Formula, Space group, Functional, Result
Ti4N3, Cmmm, r2SCAN, closest Ti–N contact distance 2.06 Å
AgHg2BS4, Pmn2_1, r2SCAN, closest B–S contact distance 1.94 Å; closest Hg–S contact distance 2.52 Å; closest Ag–S contact distance 2.57 Å
barium hexafluorohafnate, Cmme, r2SCAN, closest Hf–F contact distance 2.03 Å; closest Ba–F contact distance 2.61 Å
BiMnO4, I41/amd, r2SCAN+U, closest Mn–O contact distance 1.70 Å; closest Bi–O contact distance 2.39 Å
ZrFe2Si2, I4/mmm, r2SCAN, Si–Si nearest-neighbor distance 2.30 Å; closest Fe–Si contact distance 2.37 Å; closest Zr–Si contact distance 2.84 Å
AgCd2AlO4, I-42m, r2SCAN, closest Al–O contact distance 1.77 Å; closest Cd–O contact distance 2.19 Å; closest Ag–O contact distance 2.38 Å
Tm6ReO12, R-3, r2SCAN, closest Re–O contact distance 1.93 Å; closest Tm–O contact distance 2.15 Å
Li2(BF4)F, I4_1/amd, r2SCAN, closest B–F contact distance 1.40 Å; closest Li–F contact distance 1.97 Å
Pr3WO6Cl3, P6_3/m, r2SCAN, closest W–O contact distance 1.93 Å; closest Pr–O contact distance 2.42 Å; closest Pr–Cl contact distance 2.95 Å
Sr2SmNbO6, P2_1/c, r2SCAN, closest Nb–O contact distance 2.00 Å; closest Sm–O contact distance 2.31 Å; closest Sr–O contact distance 2.50 Å
MgNb2O4, Pbcm, r2SCAN, closest Mg–O contact distance 2.07 Å; closest Nb–O contact distance 2.07 Å
SmPdAs, P6_3mc, r2SCAN, closest Pd–As contact distance 2.51 Å; closest Sm–Pd contact distance 3.09 Å
CuPdZr2F11, C2/m, r2SCAN, closest Cu–F contact distance 1.96 Å; closest Zr–F contact distance 1.97 Å; closest Pd–F contact distance 2.18 Å
SrLa4ON4, I4/m, r2SCAN, closest La–N contact distance 2.51 Å; closest Sr–O contact distance 2.63 Å
YZnInSe3, Cmcm, r2SCAN+rVV10, closest Zn–Se contact distance 2.43 Å; closest Y–Se contact distance 2.86 Å; closest In–Se contact distance 3.31 Å
TaNiGe, Pnma, r2SCAN, closest Ni–Ge contact distance 2.32 Å; closest Ta–Ge contact distance 2.68 Å
RbCu2I3, Cmcm, r2SCAN+rVV10, closest Cu–I contact distance 2.59 Å; closest Rb–I contact distance 3.65 Å
Ba4LaIr3O12, C2/m, r2SCAN, closest Ir–O contact distance 1.92 Å; closest La–O contact distance 2.32 Å; closest Ba–O contact distance 2.72 Å
Ba3Ho4O9, R32, r2SCAN, closest Ho–O contact distance 2.19 Å; closest Ba–O contact distance 2.66 Å
Li2PtH6, Fm-3m, r2SCAN, closest Pt–H contact distance 1.63 Å; closest Li–H contact distance 2.37 Å
MgPd3O6, Cmmm, r2SCAN, closest Pd–O contact distance 1.95 Å; closest Mg–O contact distance 2.15 Å
Bi2MgO4, C2/m, r2SCAN, closest Mg–O contact distance 2.04 Å; closest Bi–O contact distance 2.14 Å
Cu2HgGeSe2S2, Fmm2, r2SCAN, closest Ge–S contact distance 2.27 Å; closest Cu–S contact distance 2.29 Å; closest Ge–Se contact distance 2.39 Å; closest Hg–S contact distance 2.62 Å
BaZn2Si2O7, Cmcm, r2SCAN, closest Si–O contact distance 1.61 Å; closest Zn–O contact distance 1.94 Å; closest Ba–O contact distance 2.66 Å
GdMnGe2O7, Cmme, r2SCAN+U, closest Ge–O contact distance 1.73 Å; closest Mn–O contact distance 1.92 Å; closest Gd–O contact distance 2.36 Å
ordered LaGa0.5Al0.5O3, C2/m, r2SCAN, closest Al–O contact distance 1.90 Å; closest Ga–O contact distance 1.97 Å; closest La–O contact distance 2.43 Å
K2ZnO2, Ibam, r2SCAN, closest Zn–O contact distance 2.01 Å; closest K–O contact distance 2.64 Å
RaAl4S7, Pmn2_1, r2SCAN, closest Al–S contact distance 2.21 Å; closest Ra–S contact distance 3.49 Å
WMo2S6, P3m1, r2SCAN+rVV10, closest Mo–S contact distance 2.40 Å; closest W–S contact distance 2.41 Å
Ti4ON3, Pm-3m, r2SCAN, closest Ti–N contact distance 2.12 Å; closest Ti–O contact distance 2.12 Å
La3NbO7, C222_1, r2SCAN, closest Nb–O contact distance 1.95 Å; closest La–O contact distance 2.34 Å
ordered Sr0.75Ca0.25S, P4/mmm, r2SCAN+rVV10, closest Ca–S contact distance 2.89 Å; closest Sr–S contact distance 2.92 Å